Calculated properties

Rb2Li2SnO4 (C2/m) was studied in SCAN, where its electron effective mass m* equals 0.41 m0.
Within LDA, LiScTe2 (P-3m1) (remark: doubtful: the gap is so narrow that the bands may be inverted) is found to have an electron effective mass m* of 0.44 m0.
ZrAuAl (F-43m) was studied in WC, where its electron effective mass m* equals 0.30 m0.
GaB3N2P2 (Imm2) was studied in vdW-DF-cx, where its electron effective mass m* equals 0.58 m0.
Within r²SCAN+D3(BJ)-ATM, RbNaAuBi (Ama2) (remark: doubtful) is found to have an electron effective mass m* of 0.35 m0.
Within r²SCAN+SOC, Fr2ZnCdI6 (P-3m1) is found to have an electron effective mass m* of 0.71 m0.
Within AM05, Sn2Mg2S3Se (Pmm2) (remark: doubtful: the gap is so narrow that the bands may be inverted) is found to have an electron effective mass m* of 0.47 m0.
Within TM, Rb2NaNbO4 (I-42m) is found to have an electron effective mass m* of 0.63 m0.